DFT results

Crystal & System & Theory & Remark & Result \\
\hline
clean Cu(111) surface & reaction HfCp2Me2 → C12H15Hf* + H* (by C-H scission; HfCp2Me2 = bis(cyclopentadienyl)dimethylhafnium), 0.88 nm² cell, gas at 10 Pa & transition-state theory on optB88-vdW//r2SCAN+rVV10 & r2SCAN+rVV10 missed its lab check on sticking probabilities; assumes that the H is carried off & log10 of the net rate per site in s⁻¹, ignoring competing reactions (150 °C) -5.3; log10 of the net rate per site in s⁻¹, ignoring competing reactions (250 °C) -4.4; log10 of the net rate per site in s⁻¹, ignoring competing reactions (350 °C) -3.8; log10 of the net rate per site in s⁻¹, ignoring competing reactions (450 °C) -3.3 \\
amorphous HfO2 with 6.7 OH per nm² & reaction O-H* + Hf(NMe2)4 → O-Hf(NMe2)3* + HNMe2 (Hf(NMe2)4 = tetrakis(dimethylamido)hafnium) at a full inhibitor layer of FC6H4NH2 (bound by FC6H4NH2 + OH* → C6H5NF* + H2O; 3.3 per nm²), 1.19 nm² cell, gas at 10 Pa & transition-state theory on optB88-vdW//r2SCAN+rVV10 & not checked against measurements; a surface atom is drawn up, over an unknown barrier; from a constrained structure, not a true saddle; one patch of a glass that a learned potential made; the inhibitors move aside, over an unknown barrier; with estimated vibrations & log10 of the net rate per site in s⁻¹, ignoring competing reactions (150 °C) -7.3; log10 of the net rate per site in s⁻¹, ignoring competing reactions (250 °C) -6.9; log10 of the net rate per site in s⁻¹, ignoring competing reactions (350 °C) -6.7 \\
dried amorphous SiO2, with strained, exposed Si and 1.4 free OH per nm² & reaction O-[C3H9Si]* + HfCl4 → O-HfCl3* + [C3H9Si]Cl at a full inhibitor layer of (dimethylamino)trimethylsilane (bound by SiMe3(NMe2) → SiC3H9* + C2H6N*; 0.7 per nm²), 1.45 nm² cell, gas at 10 Pa & transition-state theory on ωB97M-V//r2SCAN+rVV10 & not checked against measurements; one patch of a glass that a learned potential made; the slab has a lower form; with estimated vibrations & log10 of the net rate per site in s⁻¹, ignoring competing reactions (150 °C) -14.6; log10 of the net rate per site in s⁻¹, ignoring competing reactions (250 °C) -12.1; log10 of the net rate per site in s⁻¹, ignoring competing reactions (350 °C) -10.3 \\
clean W(110) surface & reaction [C3H4F3S]* + MoCl5 → Cl* + [C3H4F3S]MoCl4 at a full inhibitor layer of CF3C2H4SH (bound by CF3C2H4SH → C3H4SF3* + ½ H2; 6.1 per nm²), 1.48 nm² cell, gas at 10 Pa & transition-state theory on rev-vdW-DF2//r2SCAN+rVV10 & not checked against measurements; from a constrained structure, not a true saddle; the final products' energy is unknown; the top may be a constrained point on the way into the layer; with estimated vibrations & log10 of the net rate per site in s⁻¹, ignoring competing reactions (250 °C) -58.0; log10 of the net rate per site in s⁻¹, ignoring competing reactions (400 °C) -45.4; log10 of the net rate per site in s⁻¹, ignoring competing reactions (550 °C) -37.3 \\
TiN(100) (clean surface) & reaction [C8H18O3P]* + Ru(tmm)(CO)3 → [C8H18O3P]Ru(tmm)(CO)2* + CO (Ru(tmm)(CO)3 = tricarbonyl(trimethylenemethane)ruthenium) at a full inhibitor layer of octylphosphonic acid (bound by OctPO3H2 → PC8H18O3* + ½ H2; 5.0 per nm²), 1.78 nm² cell, gas at 10 Pa & transition-state theory on optB88-vdW//r2SCAN+rVV10 & not checked against measurements; from a constrained structure, not a true saddle; the final products' energy is unknown; with estimated vibrations & log10 of the net rate per site in s⁻¹, ignoring competing reactions (150 °C) -49.4; log10 of the net rate per site in s⁻¹, ignoring competing reactions (250 °C) -40.5; log10 of the net rate per site in s⁻¹, ignoring competing reactions (350 °C) -34.3 \\
clean Ru(0001) surface & reaction Ru(tmm)(CO)3 → C7H5O3Ru* + H* (by C-H scission; Ru(tmm)(CO)3 = tricarbonyl(trimethylenemethane)ruthenium) at a full inhibitor layer of butylphosphonic acid (bound by BuPO3H2 → PC4H10O3* + ½ H2; 5.7 per nm²), less one molecule per cell,, 1.57 nm² cell, gas at 10 Pa & transition-state theory on optB88-vdW//r2SCAN+rVV10 & not checked against measurements; assumes that the H is carried off; the reference layer relaxed to a lower form; the top may be a constrained point on the way into the layer; with estimated vibrations & log10 of the net rate per site in s⁻¹, ignoring competing reactions (150 °C) -20.6 \\
amorphous RuO2 film on Ru(0001) bearing 3.8 OH/nm² (model of the native oxide on Ru) & reaction [C4H12NSi]* + Ru(EtCp)2 → EtCp* + [C4H12NSi]Ru(EtCp)* (Ru(EtCp)2 = bis(ethylcyclopentadienyl)ruthenium) at a full inhibitor layer of bis(dimethylamino)dimethylsilane (bound by SiMe2(NMe2)2 + H* → SiC4H12N* + C2H7N; 1.9 per nm²), less one molecule per cell,, 1.57 nm² cell, gas at 10 Pa & transition-state theory on rev-vdW-DF2//r2SCAN+rVV10 & not checked against measurements; a structure isn't fully relaxed; from a constrained structure, not a true saddle; its electronic state is in doubt; one patch of a glass that a learned potential made; the final products' energy is unknown; with estimated vibrations & log10 of the net rate per site in s⁻¹, ignoring competing reactions (150 °C) -51.1; log10 of the net rate per site in s⁻¹, ignoring competing reactions (250 °C) -41.5; log10 of the net rate per site in s⁻¹, ignoring competing reactions (350 °C) -35.0 \\
NiAl(110) (clean surface) & reaction [C4H9S]* + HfCl4 → Cl* + [C4H9S]HfCl3 at a full inhibitor layer of butanethiol (bound by BuSH → C4H9S* + ½ H2; 6.5 per nm²), less one molecule per cell,, 0.92 nm² cell, gas at 10 Pa & transition-state theory on rev-vdW-DF2//r2SCAN+rVV10 & not checked against measurements; a structure isn't fully relaxed; from a constrained structure, not a true saddle; the final products' energy is unknown; the reference layer relaxed to a lower form; the top may be a constrained point on the way into the layer; with estimated vibrations & log10 of the net rate per site in s⁻¹, ignoring competing reactions (150 °C) -39.1; log10 of the net rate per site in s⁻¹, ignoring competing reactions (250 °C) -31.6; log10 of the net rate per site in s⁻¹, ignoring competing reactions (350 °C) -26.5 \\
amorphous Al2O3 with 7.2 OH per nm², carrying the product of Ru(chd)(CO)3 → Ru(chd)(CO)2* + CO & reaction Ru(chd)(CO)2* + H2 → RuH(CO)2(chd·H)* (and then RuC8H10O2 leaves to the gas), 1.11 nm² cell, gas at 10 Pa & transition-state theory on HSE06-D3(BJ)//r2SCAN+rVV10 & not checked against measurements; an upper limit; one patch of a glass that a learned potential made; the path runs on past a lower product; the saddle covers only part of the step; the saddle may be that of another motion; the slab has a lower form; with estimated vibrations & log10 of the net rate per site in s⁻¹, ignoring competing reactions (150 °C) -9.5; log10 of the net rate per site in s⁻¹, ignoring competing reactions (250 °C) -6.1; log10 of the net rate per site in s⁻¹, ignoring competing reactions (350 °C) -3.9; log10 of the net rate per site in s⁻¹, ignoring competing reactions (450 °C) -2.3 \\
clean Co(0001) surface & reaction CoCp(CO)2 → Co(CO)2* + C5H5* (CoCp(CO)2 = dicarbonyl(cyclopentadienyl)cobalt) at a full inhibitor layer of acetylacetone (enol) (bound by Hacac → C5H7O2* + ½ H2; 2.7 per nm²), 1.47 nm² cell, gas at 10 Pa & transition-state theory on r2SCAN+rVV10 & not checked against measurements; a higher saddle may lie on the way; an unconfirmed saddle; the inhibitors move aside, over an unknown barrier; the product can fall back, so it assumes a further step that takes 1 s; with estimated vibrations & log10 of the net rate per site in s⁻¹, ignoring competing reactions (150 °C) -26.0; log10 of the net rate per site in s⁻¹, ignoring competing reactions (250 °C) -21.5; log10 of the net rate per site in s⁻¹, ignoring competing reactions (350 °C) -19.7 \\
amorphous Si3N4, surface groups: 4.3 NH2/nm² + 4.3 NH/nm² & reaction [C6H12BO2]* + Ru(tmm)(CO)3 → [C6H12BO2]Ru(tmm)(CO)2* + CO (Ru(tmm)(CO)3 = tricarbonyl(trimethylenemethane)ruthenium) at a full inhibitor layer of pinacolborane (bound by HBpin + H* → BC6H12O2* + H2; 1.7 per nm²), less one molecule per cell,, 1.16 nm² cell, gas at 10 Pa & transition-state theory on ωB97M-V//r2SCAN+rVV10 & not checked against measurements; its edge-sharing tetrahedra may be unusually reactive; one patch of a glass that a learned potential made; the slab has a lower form; with estimated vibrations & log10 of the net rate per site in s⁻¹, ignoring competing reactions (150 °C) -12.6; log10 of the net rate per site in s⁻¹, ignoring competing reactions (250 °C) -10.2; log10 of the net rate per site in s⁻¹, ignoring competing reactions (350 °C) -8.6 \\
bare cubic TaN(100), distorted & reaction C2H3O2* → CH3* + CO2 at a full inhibitor layer of acetic acid (bound by AcOH → C2H3O2* + ½ H2; 5.2 per nm²), 1.54 nm² cell & transition-state theory on rev-vdW-DF2//r2SCAN+rVV10 & r2SCAN+rVV10 missed its lab check on layers' densities and losses; a higher saddle may lie on the way; a structure isn't fully relaxed; faster ways of decomposing weren't searched; the ideal slab's distortion is peculiar to this cell; with estimated vibrations & log10 of the net rate per site in s⁻¹, ignoring competing reactions (150 °C) -17.9; log10 of the net rate per site in s⁻¹, ignoring competing reactions (250 °C) -11.9; log10 of the net rate per site in s⁻¹, ignoring competing reactions (350 °C) -7.8; log10 of the net rate per site in s⁻¹, ignoring competing reactions (450 °C) -4.8 \\